Computed values

## Ni2CuAl4 (space group Amm2, No. 38), (010) slab, 4.1 Å film
PBEsol results
density of states within about 0.2 eV of the Fermi level: 0.630 states/eV per atom